| Formula | Symmetry | Functional | Result |
|---|---|---|---|
| Ba2PoI2 | P-3m1 | r2SCAN+rVV10 | electron density of states mass 1.2 m_e; effective density of conduction states at 300 K 3.3e+19 per cm³; distance to the next conduction band 1.51 eV; hole mass 1.9 m_e; hole density of states mass 3.3 m_e; effective density of valence states at 300 K 1.5e+20 per cm³ |
| C₆H₄N₂S₂ | P2₁/c | r2SCAN+rVV10 | quadrupole coupling size (S) 26.0 MHz; highest NQR line (S) 13.5 MHz |
| CsRb₃Cr₂O₈ | P3̄m1 | r2SCAN | volume 21 Å³/atom |
| Y3Se2S2 | C2/m | r2SCAN+rVV10 | field gradient Vzz (Se) -2.04 ×10²¹ V/m²; field gradient's asymmetry (Se) 0.34; field gradient Vzz (S) -0.23 ×10²¹ V/m²; field gradient's asymmetry (S) 0.71; quadrupole coupling size (S) 0.382 MHz; highest NQR line (S) 0.206 MHz |